Simulation summary

According to PBEsol, Sc4P3S in Cmmm has a transverse sound velocity v_t of the polycrystalline aggregate of 4.520 km/s and a Debye temperature from elastic constants of 569.9 K. At the HSE06 level, the (100) surface plane of tetragonal ordered ZnS0.8Te0.2 in I-4, tetragonal (13.0 Å film) shows a surface formation energy of 0.9 J/m².